HISS gives a missing Si atom near the SiO2/4H-SiC(1-100) interface (in 4H-SiC, 3.7 Å from interface 1, site coordinated by 4 C) (remark: one site in one model; a metastable level in HSE06; the defect moves or rebonds away from this site; the same calculation in HSE06 missed its lab check) a thermodynamic transition level ε(+1/-1) relative to the 4H-SiC valence band maximum of 2.17 eV.